| Crystal | Symmetry | System | Method | Result |
|---|---|---|---|---|
| Ga2TeSe | P3m1 | Br substituting for Se (site 3 of 4), 1 in 12 | PBE+D3(BJ) | computed highest occupied to lowest unoccupied eigenvalue gap 0.000 eV |
| SnSiO4 | Cmmm | N dopant on an O site (3-fold site), site fraction 1/16 | HSE06@PBE | computed highest occupied to lowest unoccupied eigenvalue gap 2.378 eV; net magnetic moment of the simulation cell (spin only) 1 μ_B; maximum site-projected spin moment 0.271 μ_B |
| In2GaAlAs4 | Pmm2 | neutral antisite In on the Al sublattice, 32-atom supercell | DFT-LDA | computed highest occupied to lowest unoccupied eigenvalue gap 0.000 eV |
| Ca2AuAs | Immm | Na dopant on a Ca site, with 12.5% sodium and -3% equibiaxial strain parallel to (110) in the ordered crystal's frame | DFT (PBE) | computed highest occupied to lowest unoccupied eigenvalue gap 0.000 eV |
| In6P3As2Sb | P1 | neutral native As interstitial, 24-atom supercell | DFT (PBEsol) | computed highest occupied to lowest unoccupied eigenvalue gap 0.000 eV |
| In2SbAs | P-4m2 | Ge dopant on an As site, biaxial ε_∥ = +2% on (001), 12.5% Ge | DFT (PBEsol) | computed highest occupied to lowest unoccupied eigenvalue gap 0.000 eV |
| In3P2As | P3m1 | Zn dopant on an In site (next to 3 As and 1 P), site fraction 1/12 | PBE+D3(BJ) | computed highest occupied to lowest unoccupied eigenvalue gap 0.000 eV |
| SnSSe | P3m1 | Cl substituting for Se (site 2 of 3), 1 in 12 | r2SCAN+D3(BJ) | computed highest occupied to lowest unoccupied eigenvalue gap 0.000 eV |
| In7As4Sb3 | P1 | Sn substituting for In (site 2 of 4), 1 in 14 | AM05 | computed highest occupied to lowest unoccupied eigenvalue gap 0.000 eV |
| In5AlN6 | P3m1 | - | DFT (PBE) | computed highest occupied to lowest unoccupied eigenvalue gap 0.087 eV |
| SnF4 | I4/mmm | O dopant on a F site (1-fold site), biaxial ε_∥ = +0.8% on (001), 25% O | HSE06+D3(BJ) | computed highest occupied to lowest unoccupied eigenvalue gap 0.000 eV; net magnetic moment of the simulation cell (spin only) 1 μ_B |
| 24R-SiC | - | As dopant on a C site (site 3 of 8), As doping level: 12.5% | DFT-LDA | computed highest occupied to lowest unoccupied eigenvalue gap 0.000 eV |
| W2S3Se | P3m1 | N dopant on a S site (site 2 of 3), site fraction 1/12 | DFT-LDA | computed highest occupied to lowest unoccupied eigenvalue gap 0.000 eV |
| MgAu2TiGe2 | R3m | Sb dopant on a Ge site (10-fold site), site fraction 1/8 | DFT-LDA | computed highest occupied to lowest unoccupied eigenvalue gap 0.000 eV |
| GaAl2As3 | P3m1 | neutral As-on-Ga antisite, 24-atom cell | r2SCAN meta-GGA | computed highest occupied to lowest unoccupied eigenvalue gap 0.194 eV; computed largest eigenvalue gap in the neighborhood of the Fermi level 0.205 eV |
| CaMgTe2 | P3m1 | neutral Ca vacancy, (0001)-oriented, in-plane biaxial strain of +1.2%, supercell size 36 atoms | HSE06@PBE | computed highest occupied to lowest unoccupied eigenvalue gap 1.353 eV |
| InN | - | neutral interstitial Cu atom, (0001)-oriented, in-plane biaxial strain of -1.5%, supercell size 36 atoms | optB88-vdW | computed highest occupied to lowest unoccupied eigenvalue gap 0.000 eV |
| wolframite-type MnMoO4 | - | W dopant on a Mo site, site fraction 1/4 | RPBE+U | computed highest occupied to lowest unoccupied eigenvalue gap 1.442 eV |
| InGa3S4 | P3m1 | Si substituting for Ga (site 1 of 3), 1 in 12 | r2SCAN0 | computed highest occupied to lowest unoccupied eigenvalue gap 0.000 eV |
| CdHgTe2 | P3m1 | Au dopant on a Hg site, site fraction 1/9 | r2SCAN meta-GGA | computed highest occupied to lowest unoccupied eigenvalue gap 0.000 eV |
| YAlPAs | Pmm2 | Si dopant on an Al site, Si doping level: 25% | AM05 | computed highest occupied to lowest unoccupied eigenvalue gap 0.000 eV |
| SiGe | P-3m1 | neutral Ge vacancy (next to 1 Ge and 3 Si), under -1.2% of biaxial strain in the (0001) plane, 32-atom cell | PBEsol0 | computed highest occupied to lowest unoccupied eigenvalue gap 0.000 eV; maximum site-projected spin moment 0.000 μ_B |
| NaCl-type SnS | - | - | DFT (PBE) | computed highest occupied to lowest unoccupied eigenvalue gap 0.138 eV |
| Te5Se | C2 | Cl dopant on a Se site, site fraction 1/6 | DFT (PBEsol) | computed highest occupied to lowest unoccupied eigenvalue gap 0.000 eV |